First-principles data

## Pmc21 ScAlN2(010) on Pnma NiSi(001)
r²SCAN+rVV10 results
remark: carriers leaked into the film; this method missed its lab check
static permittivity of the film along the normal: 9.84

## rock-salt MgO (100) deposited on hexagonal WC (101̄0)
r²SCAN+rVV10 results
remark: this method missed its lab check
static permittivity of the film along the normal: 9.80

## tetragonal LaOBr (001) deposited on fcc Au (100)
r²SCAN+rVV10 results
remark: this method missed its lab check
static permittivity of the film along the normal: 11.1

## Pmc21 ScAlN2(110) on Fm-3m Al(110)
r²SCAN+rVV10 results
remark: carriers leaked into the film; this method missed its lab check
static permittivity of the film along the normal: 10.3

## tetragonal LaOF (001) deposited on δ-NbN (100)
r²SCAN+rVV10 results
remark: this method missed its lab check
static permittivity of the film along the normal: 10.7

## P63/mmc BN(0001) on monolayer HfSe2
r²SCAN+rVV10 results
remark: this method missed its lab check
static permittivity of the film along the normal: 3.26

## rhombohedral YOF (011̄2) deposited on hexagonal WN (0001)
r²SCAN+rVV10 results
remark: this method missed its lab check
static permittivity of the film along the normal: 12.1

## C2/c Y2SiO5(11-1) on Im-3m Mo(110)
r²SCAN+rVV10 results
remark: this method missed its lab check
static permittivity of the film along the normal: 11.3

## zircon-type HfSiO₄ (110) deposited on cubic TaN (100)
r²SCAN+rVV10 results
remark: this method missed its lab check
static permittivity of the film along the normal: 11.4

## Pnma SrHfO3(010) on Pnma SrRuO3(010)
r²SCAN+rVV10 results
remark: this method missed its lab check
static permittivity of the film along the normal: 28.6

## hexagonal Si₃N₄ (0001) deposited on bcc Mo (111)
r²SCAN+rVV10 results
remark: this method missed its lab check
static permittivity of the film along the normal: 7.78

## Fm-3m SrF2(111) on Im-3m W(110)
r²SCAN+rVV10 results
remark: this method missed its lab check
static permittivity of the film along the normal: 6.39